Calculated properties

Compound, Symmetry, Theory, N(EF) [per eV per atom]
Cs3PaNp2S6, C2/m, r²SCAN+rVV10, 0.46
Y4BiTe3, Cmmm, r²SCAN+rVV10, 0.52
Ni5AuSe8, F-43m, r²SCAN, 0.54
Ag5Se2F2, C2/m, r²SCAN, 0.14
Er7Ni2Te2, Imm2, r²SCAN, 0.68
wurtzite HgTe, P63mc, r²SCAN+rVV10, 0.004
Zr2NiGa3, Cm, r²SCAN, 0.46
ZrRh4Al5, P4/mmm, r²SCAN, 0.28
YNiAu, C2/m, r²SCAN, 0.68
LaSc5In3, P-62m, r²SCAN, 0.74
MgCo6As2P2, Amm2, r²SCAN, 0.36
SrPtAuIn2, P4/nmm, r²SCAN, 0.46